Q: What does r2SCAN+rVV10 give for a polar o-phase (Pca21) Hf₀.₅Zr₀.₅O₂ (101) film with 8 layers of metal ions and vacuum on both sides (polar axis c, Hf and Zr in alternate planes, at -1.5% biaxial strain, bare, faces named by its polarization as cut) (remark: not checked against measurements; the film left that phase as it relaxed, and what it became depends on the search)?
A: The spacing between cation layers 1 and 2 (counted from the polarization's positive face) is 1.577 Å, the spacing between cation layers 2 and 3 (counted from the polarization's positive face) is 1.990 Å, the spacing between cation layers 3 and 4 (counted from the polarization's positive face) is 1.938 Å, the spacing between cation layers 4 and 5 (counted from the polarization's positive face) is 1.816 Å, the spacing between cation layers 5 and 6 (counted from the polarization's positive face) is 1.875 Å and the spacing between cation layers 6 and 7 (counted from the polarization's positive face) is 2.074 Å.

Q: What does r2SCAN+rVV10 give for a polar o-phase (Pca21) ZrO₂ (001) film with 2 layers of metal ions and vacuum on both sides (polar along c, 1 F⁻_ads (positive face) and 1 F_O (negative face) per 27 Å² surface cell, polarity labels refer to the as-cut slab) (remark: not checked against measurements; the film left that phase as it relaxed, and what it became depends on the search)?
A: The spacing between cation layers 1 and 2 (counted from the polarization's positive face) is 2.273 Å.

Q: What does r2SCAN+rVV10 give for a free-standing HfO₂ slab (parent phase: tetragonal P42/nmc, orientation: (001), cation layers: 8) (top and bottom surfaces each with 2 H₂O added per 25 Å², Miller indices of the 3.6 × 3.6 × 5.2 Å cell) (remark: not checked against measurements; it may have no barrier to the lower form; only metastable)?
A: The spacing between cation layers 1 and 2 (counted from the surface, mean of both faces) is 2.548 Å, the spacing between cation layers 2 and 3 (counted from the surface, mean of both faces) is 2.553 Å, the spacing between cation layers 3 and 4 (counted from the surface, mean of both faces) is 2.564 Å and the spacing between cation layers 4 and 5 (counted from the surface, mean of both faces) is 2.567 Å.